compound  symmetry  system  functional  remark  result
aqueous cleavage of the Si-O bond of Si(OH)3-OPO(OH)2 (a cluster model of phosphosilicate glass) by HF with H3O⁺  -  3 more waters included explicitly, 1 mol dm⁻³ etchant with its components already associated, proceeds associatively  DLPNO-CCSD(T)/CBS//B3LYP-D4 plus ωB97M-V/SMD solvation  this method missed its lab check  ΔG‡ at 25 °C (maximum rise in G from the reactants or any prior minimum) 39.9 kJ/mol; per-bond log10 TST rate (rate in s⁻¹) for 1 M preassociated etchant at T = 25 °C 5.8
In-Ga-Zn oxide (amorphous, 4:2:3 metal atomic ratio)  -  O atom (bonded to 1 Ga and 3 Zn at 1.89 to 2.03 Å), defect-free quenched configuration #2  r²SCAN with semicore states  such values missed their lab check; a learned potential made the glass  C_Q (e²qQ/h) of ¹⁷O -1.81 MHz
clean MgO(100) slab  -  surface O atom (bonded to 4 Mg, and to Al of the adsorbate; 0.3 Å above the adsorbate-free surface's top heavy atom) beside intact adsorbed AlMe2Cl, adsorbate coverage of 0.71 per nm²  HSE06 ΔSCF on r²SCAN+rVV10 geometries  its lab check passed, but had no case like this  O 1s binding energy (referenced to the vacuum level of the adsorbate-free surface, calibrated to one measured line) 534.76 eV; O 1s CLS relative to the substrate component 1.07 eV
isolated slab with 6 metal-atom layers built from bulk ferroelectric Pca21 HfO₂ in the (001) orientation  -  polarization along c, 1×2 surface cell, positive and negative polar surfaces bearing 2 OH⁻ and 2 H⁺ respectively, Sc-doped (2 on Hf sites, with 1 O vacancy, per 52 Å² cell), dopants in the surface cation layer on the negative side  PBEsol on r²SCAN+rVV10 geometries  not checked against measurements; sensitive to the arrangement of H  vacuum-level offset of the doped film minus that of the undoped film (positively polarized surface relative to negatively polarized surface) 0.02 eV
adsorbate-free Al(111)  -  surface Al atom (bonded to 9 Al, and to Mo of the adsorbate; 0.2 Å below the adsorbate-free surface's top heavy atom) beside intact adsorbed MoO2Cl2, adsorbate coverage of 0.91 per nm²  r²SCAN+rVV10  partly dissociated, with a bond stretched by over 18%; at best metastable, as a reacted form is lower  shortest Al-Al bond distance 2.66 Å; longest Al-Al bond distance 3.01 Å; Al(surface)-Mo(adsorbate) bond distance 2.48 Å
YB₂C₂  P4/mbm  at the r2SCAN equilibrium geometry  r²SCAN + Boltzmann transport with a constant mean free path  this method missed its lab check  ordinary RH at 295 K (H ∥ a, low-field limit, negative if electron-like) -3.13 ×10⁻¹⁰ m³/C; low-field ordinary RH (295 K, H ∥ c) -1.60 ×10⁻¹⁰ m³/C; ordinary ⟨RH⟩ (295 K, B → 0, orientation average) -2.62 ×10⁻¹⁰ m³/C
clean h-La₂O₃(0001) surface  -  N atom (in C2H6N; bonded to 2 C, and to 2 La of the surface) of the adsorbed product of the step SiMe3(NMe2) → SiMe3* + NMe2*, adsorbate coverage of 0.83 per nm²  HSE06 ΔSCF on r²SCAN+rVV10 geometries  its lab check passed, but had no case like this; the product may have lower forms; a little less sure, as it converged slowly  N 1s binding energy (referenced to the vacuum level of the adsorbate-free surface, calibrated to one measured line) 401.64 eV
HfF₄ + CH₃ → HfF₃ + CH₃F (abstraction, gas phase)  -  -  transition-state theory with Eckart tunneling on ωB97M-V//ωB97X-D3(BJ)  not checked against measurements; strong spin-orbit coupling is left out  log10 of the per-collision reaction probability at 100 °C in the high-pressure limit -32.2; log10 of the per-collision reaction probability at 200 °C in the high-pressure limit -26.0; log10 of the per-collision reaction probability at 300 °C in the high-pressure limit -22.0; log10 of the per-collision reaction probability at 400 °C in the high-pressure limit -19.1
adsorbed HCOO on Ir(111) with preadsorbed F at 11.6 atoms/nm²  -  slab area 1.03 × 10⁻¹⁴ cm² per cell  rev-vdW-DF2  this method missed its lab check on clean surfaces  ΔE_form with H₂O, CH₄ and H₂ gases as the energy reference 0.61 eV; ΔE_ads relative to the clean surface (positive = weaker adsorption) -0.50 eV
Pca2₁ ZrO₂ with 6.25% Ge on the cation sites  -  (001) film, -1% biaxial strain, one Zr₃₀Ge₂O₆₄ SQS  r2SCAN  not checked against measurements  mean static relative permittivity at constant strain 26.6; out-of-plane static dielectric constant at fixed strain 31.4; ε∞ (mean) 4.98; ε11^S (static, a = long axis) 20.3; static dielectric tensor component ε22 at constant strain 28.1; εc at fixed strain (static, polar axis) 31.4
acetic acid adsorbed on bare amorphous InGaZnO4  -  coverage 0.86 per nm², reacted: split into C2H3O2 (on In and Zn) and H (on O), 1 O-H bond opened  ωB97M-V//r²SCAN+rVV10  not checked against measurements; one small patch, and a learned potential made the glass; other products may be lower  E_ads for reactive adsorption from the gas phase (negative if exothermic) -2.50 eV
gaseous SnClBr  -  name: bromochlorotin  PBE0-D3(BJ)//ωB97X-D3(BJ)  not checked against measurements  vertical ionization energy 9.78 eV; adiabatic ionisation energy 9.60 eV; vertical electron affinity 1.44 eV; adiabatic electron affinity 1.67 eV; vertical electron detachment energy of the anion 1.79 eV